{"formula": "triclinic ordered GeSe₀.₇₅S₀.₂₅", "sg": "P1̄, No. 2", "case": "boron incorporated on the sulfur sublattice, alloy with ordered site occupancies", "xc": "r²SCAN+rVV10", "distance from the B atom to its nearest neighbour, Ge (charge -3) [Å]": 2.08, "displacement of the B atom from the lattice site (charge -3) [Å]": 0.21}
{"formula": "amorphous In-Zn oxide (In:Zn = 1:2)", "case": "O atom (bonded to 2 In and 2 Zn; 3.71 Å from the defect) at interstitial H (charge +1; as a hydroxyl; nearest metals Zn at 2.3 Å, In at 2.6 Å, In at 2.8 Å, In at 2.9 Å and Zn at 3.2 Å)", "xc": "DFT (r2SCAN)", "remark": "not checked against measurements; a learned potential made the glass; without the cell's charged background, about 0.2 eV higher per unit of positive charge; with the core hole its sign may differ", "initial-state O 1s binding-energy shift (relative to its element's mean in the defect-free film) [eV]": -0.15, "initial-state O 1s binding-energy shift (relative to the same atom without the defect) [eV]": -0.04}
{"formula": "SiO₂(101) surface (α-cristobalite) bearing 4.9 OH/nm² as single silanols", "case": "reaction O-H* + Hf(OMe)4 → O-Hf(OMe)3* + MeOH (first ligand exchange), 1.63 nm² surface cell", "xc": "r²SCAN+rVV10", "Bader charge of the reacting H atom at the transition state [e]": 0.63, "Bader charge of the reacting Hf atom at the transition state [e]": 2.69}
{"formula": "gaseous Rh(C2H4)2", "case": "name: bis(ethylene)rhodium", "xc": "ωB97M-V//ωB97X-D3(BJ)", "remark": "not checked against measurements; unsure, as CCSD(T) disagrees", "vertical electron affinity [eV]": 0.79, "adiabatic electron affinity [eV]": 0.90}
{"formula": "β-SiC", "case": "molybdenum incorporated on the carbon sublattice", "xc": "DD-RSH-CAM", "emission width at 300 K (hole capture at charge +1) [eV]": 0.40}
{"formula": "AlN(0001) with 3/4 ML NH₂ and 1/4 ML NH₃ on the top-layer Al atoms", "case": "reaction N-H* + Ru(EtCp)(NC4H4) → N-Ru(NC4H4)* + EtCpH (Ru(EtCp)(NC4H4) = (ethylcyclopentadienyl)(pyrrolyl)ruthenium), 1.00 nm² supercell", "xc": "r²SCAN+rVV10", "remark": "not checked against measurements; the polar slab has an unscreened field", "reaction energy (from the separated reactants to the adsorbed products) [eV]": -0.22}
{"formula": "the gas-phase dissociation Ir(CO)2(NO)⁺ → Ir(CO)(NO)⁺ + CO", "xc": "ωB97M-V//ωB97X-D3(BJ)", "remark": "not checked against measurements", "dissociation energy at 0 K [eV]": 1.63}
{"formula": "Mo(110) (clean)", "case": "band of the antisymmetric deformation of CH3 bonded to C (2 modes per cell) at the reacting site after the step EtSH → SEt* + H* (EtSH dissociates at a bond to H), cell area 1.1 nm²", "xc": "DFT (PBEsol)", "remark": "not checked against measurements; the product may have lower forms", "infrared intensity (per cell, field normal to the surface) [km/mol]": 3.8}
{"formula": "P-4m2 phase of Si₃Ge with bismuth substituted for 2.08% of its silicon atoms (7.5×10²⁰ dopants per cm³)", "case": "ordered alloy, periodic array of neutral dopants, site beside 2 Si and 2 Ge, at the undoped r2SCAN lattice, site symmetry mm2, no spin-orbit coupling", "xc": "HSE06 on r²SCAN geometries", "remark": "this method missed its lab check; another form is close in energy, and other methods may prefer it", "theoretical change in the band gap on doping (between the host-like band edges) [eV]": -0.029}
{"formula": "Y–Os pair (neutral atoms, isolated)", "case": "head-on approach along the lowest potential curve found, at the stated c.m. energy", "xc": "scalar-relativistic Hartree-Fock", "remark": "not checked against measurements", "distance of closest approach (at 300 eV) [Å]": 0.946, "distance of closest approach (at 1000 eV) [Å]": 0.708, "distance of closest approach (at 3000 eV) [Å]": 0.520}
{"formula": "wurtzite ZnO with Mg on 33.3% of the cation sites", "case": "(0001) film at +3% biaxial strain, one quasi-random Zn32Mg16O48 cell", "xc": "r²SCAN+rVV10", "volume per cation site [Å³]": 23.86, "c/a ratio": 1.484, "mean internal parameter u": 0.4032, "mean in-plane stress (positive if tensile) [GPa]": 5.2}
{"formula": "amorphous In-Ga-Zn oxide (In:Ga:Zn = 3:1:2)", "case": "O atom (neighbours Ga at 1.87 Å (which has 4 O), In at 2.17 Å (5 O), In at 2.17 Å (5 O); 2.91 Å from the defect) at an O vacancy (charge +2; the missing O was bonded to 1 In, 1 Ga and 2 Zn; nearest metals Zn at 2.3 Å, In at 2.7 Å, Zn at 2.7 Å, Ga at 2.9 Å and Ga at 3.3 Å)", "xc": "HSE06 on r²SCAN geometries", "remark": "such values missed their lab check; a learned potential made the glass", "quadrupole coupling C_Q of ¹⁷O [MHz]": 4.08, "field-gradient asymmetry η": 0.38}
{"formula": "(0001)-oriented beta-Si₃N₄ with surface concentrations of 6.0 NH₂/nm2 and 6.0 NH/nm2", "case": "reaction N-SiH2(NEt2)* + N → N-SiH(NEt2)* + NH (hydrogen abstraction by a radical; following N-H* + SiH2(NEt2)2 → N-SiH2(NEt2)* + HNEt2; the grafted Si is bonded to one NH of the surface), 1.50 nm² supercell", "xc": "RPBE//r²SCAN+rVV10", "remark": "not checked against measurements", "reaction energy (from the separated reactants to the separated products) [eV]": 0.04, "reaction energy (from the separated reactants to the adsorbed products, before desorption) [eV]": -0.07, "desorption energy of the gaseous product [eV]": 0.11}
{"formula": "monoclinic InGaZnO₄", "sg": "P2/m, No. 10", "case": "phosphorus incorporated on the oxygen sublattice, Ga and Zn ordered in rows, charge +2, spin 1/2, on the O site with 2 Ga and 2 Zn at a mean 2.03 Å, about C1 symmetry, nucleus: Zn with 3 O at 1.83 to 1.99 Å and 1 P at 2.30 Å, 2.3 Å from the atom with the most spin", "xc": "hybrid DFT (HSE06)", "remark": "this charge is never the stable one", "quadrupole coupling eQVzz/h of ⁶⁷Zn [MHz]": -45.8, "field-gradient asymmetry η": 0.82, "net spin on the atom (in its Voronoi cell) [electrons]": 0.116, "net s spin on the atom (in its PAW sphere) [electrons]": 0.007, "net p spin on the atom (in its PAW sphere) [electrons]": 0.042, "net d spin on the atom (in its PAW sphere) [electrons]": 0.037}
{"formula": "amorphous Si-O-C network in which 9% of the atoms are C and none are H (model stoichiometry Si₄₂C₁₀O₆₄)", "case": "reaction Si-C + NH3 → Si-NH2 + H-C of one molecule with one Si-C bond, for cleavage of one typical Si–C bond of length 1.89 Å, Si center bound to 2 O and 2 C, departing C bound to 4 Si, angles at C of 84°, 103° and 112° to the bond", "xc": "r²SCAN+rVV10", "remark": "the glass is a bond-switching model; other bonds change too", "zero-point correction to the energy of the molecule beside the bond before it reacts (relative to the free gas and the empty glass) [eV]": 0.18, "zero-point correction to the reaction energy (from the free gas and the empty glass) [eV]": 0.17}
{"formula": "bare Cu(111) slab", "case": "reaction RuO4 → RuO3* + O* at a full inhibitor layer of diethyl sulfide (bound by Et2S → C4H9S* + ½ H2; 2.7 per nm²), 1.48 nm² surface unit cell, gas-phase pressure of 10 Pa", "xc": "transition-state theory on optB88-vdW//r²SCAN+rVV10", "remark": "not checked against measurements; from a constrained structure, not a true saddle; the inhibitors move aside, over an unknown barrier; the product can fall back, so it assumes a further step that takes 1 s; with estimated vibrations", "log10 of the net rate per site in s⁻¹, ignoring competing reactions (150 °C)": -7.0, "log10 of the net rate per site in s⁻¹, ignoring competing reactions (250 °C)": -5.5, "log10 of the net rate per site in s⁻¹, ignoring competing reactions (350 °C)": -4.5}
{"formula": "O₂(ads) → 2 O(ads) on mixed-terminated (Al/Ir) IrAl(110)", "xc": "harmonic transition-state theory on rev-vdW-DF2", "remark": "this method missed its lab check on barriers; it probably has a faster way to split; the saddle is mainly another motion than the bond's breaking", "log10 of the forward rate constant in s⁻¹ (200 °C)": 11.9, "log10 of the forward rate constant in s⁻¹ (300 °C)": 12.1, "log10 of the forward rate constant in s⁻¹ (400 °C)": 12.1, "log10 of the backward rate constant in s⁻¹ (300 °C, per site at unit coverages)": -25.2, "log10 of the reaction probability per collision from the gas (300 °C)": 0.0}
{"formula": "zinc blende GaN with Gd on 33.3% of the cation sites", "case": "stress-free, one quasi-random Ga32Gd16N48 cell", "xc": "HSE06 on r²SCAN+rVV10 geometries", "remark": "not checked against measurements; 4f levels left out", "highest filled level relative to the wurtzite phase's (aligned at the anions) [eV]": 0.00, "lowest empty level relative to the wurtzite phase's (aligned at the anions) [eV]": -0.03}
{"formula": "Ir substituting for one Co atom at a depth of 3.8 Å in Si-terminated CoSi₂(111)", "xc": "rev-vdW-DF2", "height of Ir above the clean surface's top atoms [Å]": -3.73, "displacement of Ir from the lattice site [Å]": 0.05, "distance from Ir to the nearest Si [Å]": 2.44, "Bader charge of Ir [e]": -2.15, "largest displacement of a host atom [Å]": 0.21}
{"formula": "H₃PO₄-induced splitting of the Si–N bond in a water-solvated silicon nitride cluster (Si(NH₂)₃-NH₂)", "case": "explicit solvation by 3 further H2O, 1 mol dm⁻³ etchant, by an associative mechanism", "xc": "LC-ωPBE-D3(BJ)/SMD//B3LYP-D4", "remark": "this method missed its lab check", "Gibbs energy of the reactant complex relative to the separated reactants (25 °C) [kJ/mol]": -19.2, "Gibbs energy of the first transition state relative to the separated reactants (Si-O forms and H transfer, 25 °C) [kJ/mol]": -2.1, "Gibbs energy of the first intermediate relative to the separated reactants (adduct, 25 °C) [kJ/mol]": -91.4, "Gibbs energy of the second intermediate relative to the separated reactants (adduct, 25 °C) [kJ/mol]": -91.0, "Gibbs energy of the second transition state relative to the separated reactants (2 H transfers, 25 °C) [kJ/mol]": -63.3, "Gibbs energy of the third intermediate relative to the separated reactants (adduct, 25 °C) [kJ/mol]": -74.7}
{"formula": "elementary step CFO* + * → CO* + F* on W(110)", "xc": "RPBE//rev-vdW-DF2", "activation barrier from the adsorbed reactant [eV]": 0.30}
{"formula": "gas-phase dissociative ionization e⁻ + NEt3 → CH3CH2N(CH2)CH2CH3 + CH3⁺ + 2 e⁻", "case": "parent molecule: triethylamine", "xc": "PBE0-D3(BJ)//ωB97X-D3(BJ)", "thermochemical threshold energy at 0 K [eV]": 13.24}
{"formula": "unsupported ZnO(100) film (NaCl structure, Fm-3m, 4 cation layers)", "case": "clean slab", "xc": "HSE06 on r²SCAN+rVV10 geometries", "remark": "not checked against measurements; the k-mesh can miss a band edge", "ionisation energy (mean of both faces) [eV]": 5.86, "electron affinity (mean of both faces) [eV]": 3.41, "theoretical band gap (counting any surface states) [eV]": 2.44}
{"formula": "Ta-O bond breaking by HF(aq) plus H₃O⁺(aq) in Ta₂O₅ modeled as a TaO(OH)₂-OTaO(OH)₂ cluster", "case": "pathway with the new ligand coordinating to the metal first, 3 additional explicit waters, preformed etchant complex at 1 mol/L", "xc": "ωB97M-V/SMD//B3LYP-D4", "remark": "this method missed its lab check; includes the metal's uptake of water; the metal may hold too few waters; forms with a further bridge, which can be much lower, were left out", "Gibbs energy of the reactant complex relative to the separated reactants (25 °C) [kJ/mol]": -95.8, "Gibbs energy of the first transition state relative to the separated reactants (Ta-F forms, 25 °C) [kJ/mol]": -81.4, "Gibbs energy of the first intermediate relative to the separated reactants (with the bond whole and a new group other than water on the metal, 25 °C) [kJ/mol]": -163.7, "Gibbs energy of the second transition state relative to the separated reactants (2 H transfers, 25 °C) [kJ/mol]": -114.0, "Gibbs energy of the second intermediate relative to the separated reactants (with the bond whole and a new group other than water on the metal, 25 °C) [kJ/mol]": -132.8, "Gibbs energy of the third transition state relative to the separated reactants (Ta-O breaks, 25 °C) [kJ/mol]": -92.8}